Calculated properties

At the HSEsol level, Hf4ZnSnN2 (P-6m2) shows a D(E) averaged from about 0.2 eV below to about 0.2 eV above EF of 0.272 states/eV per atom. According to LDA, LiHgN (R3m) (constrained to the LiCdN lattice) has a D(E) averaged from about 0.2 eV below to about 0.2 eV above EF of 0.184 states/eV per atom. At the PBEsol level, NbCu4 (I4/m) shows a D(E) averaged from about 0.2 eV below to about 0.2 eV above EF of 0.655 states/eV per atom, an elastic constant C11 of 235.5 GPa, an elastic constant C12 of 161.0 GPa, an elastic constant C13 of 142.3 GPa, an elastic constant C33 of 243.1 GPa and an elastic constant C44 of 49.15 GPa. According to PBEsol, Sr2IrRhN2 (Pmmm) has a D(E) averaged from about 0.2 eV below to about 0.2 eV above EF of 0.349 states/eV per atom, a VRH shear modulus G of 54.52 GPa, an E_Hill of 141.1 GPa, an isotropic Poisson ratio (VRH) of 0.294, a polycrystalline P-wave velocity of 4.944 km s⁻¹ and a speed of sound (shear waves, polycrystal) of 2.671 km s⁻¹. At the PBEsol level, Si5C3 (R3m) (+2% [0001] uniaxial strain) shows a D(E) averaged from about 0.2 eV below to about 0.2 eV above EF of 0.235 states/eV per atom and a uniaxial normal stress (compression negative) of 4.669 GPa. According to WC, Pt3Cu (P63/mmc) has a D(E) averaged from about 0.2 eV below to about 0.2 eV above EF of 0.935 states/eV per atom. According to PBEsol, Lu4NO3 (Pm-3m) (constrained to the Sc4NO3 lattice) has a D(E) averaged from about 0.2 eV below to about 0.2 eV above EF of 0.215 states/eV per atom. At the r2SCAN level, BeCdGe2Bi4 (I-4) shows a D(E) averaged from about 0.2 eV below to about 0.2 eV above EF of 0.089 states/eV per atom.